Computed values

Zr7Pd3 (P63mc), (30-31) surface; r2SCAN meta-GGA; surface formation energy 1.68 J/m2
monoclinic HfTa11Si24 (C2, No. 5), (001) facet; r2SCAN meta-GGA; surface formation energy 2.23 J/m2